Crystal & Case & Functional & Remark & Arrhenius activation energy for product desorption into the gas phase at 400 °C [eV] & log10 of the rate coefficient for desorption of the gaseous product in s⁻¹ at 400 °C \\
\hline
hydroxylated m-HfO$_2$($\bar{1}$11) (2.3 terminal OH/nm², 2.3 bridging OH/nm²) & reaction [C4H9S]* + MoO2Cl2 → Cl* + [C4H9S]MoO2Cl at a full inhibitor layer of butanethiol (bound by BuSH + OH* → C4H9S* + H2O; 3.8 per nm²), 1.31 nm² cell, gas at 10 Pa & transition-state theory on optB88-vdW//r2SCAN+rVV10 & not checked against measurements; in the adsorbed product the ligand only bridges to the surface; with estimated vibrations & 1.58 & 6.8 \\